DFT results

Zr2GaC [R-3m]; PBEsol; resistivity at 300 K: 20.4 μΩ cm
NaAgCdGeSe4 [I-4]; r2SCAN+D3(BJ)-ATM; mean electron mass: 0.16 electron masses